Calculated properties

transition-state theory on r2SCAN+rVV10 gives an Al self-adatom on Al(111) with 25 at.% Pb in the outermost layer (remark: not checked against measurements; the adatom is metastable, as it's lower once it enters or rearranges the surface; the added element's arrangement is assumed; the prefactor is assumed, and may be tenfold off) a site-exchange rate per path with a top-layer atom, 25 °C of 2500 s⁻¹, a site-exchange rate per path with a top-layer atom, 100 °C of 240000 s⁻¹, a site-exchange rate per path with a top-layer atom, 250 °C of 4.8e+07 s⁻¹ and a site-exchange rate per path with a top-layer atom, 400 °C of 9.6e+08 s⁻¹.